Within r²SCAN+rVV10, K2CaHfSe4 (P2/c) is found to have a crystal density of 4.64 g/cm^3 and an atomisation energy per atom of 4.47 eV/atom.